We ran r²SCAN+rVV10 on MoSe2 (molybdenum diselenide) [No. 186] and found that its G is 34 GPa and its Young's modulus is 83 GPa.
We ran DFT (r2SCAN) on SmRhBi [Pnma] and found that its G is 33 GPa and its Young's modulus is 90 GPa.
We ran DFT (r2SCAN) on Ba3Al7Si16 [No. 218] and found that its G is 28 GPa and its Young's modulus is 74 GPa.
We ran DFT (r2SCAN) on Ta2W3Si10 [C2/m] and found that its G is 180 GPa and its Young's modulus is 422 GPa.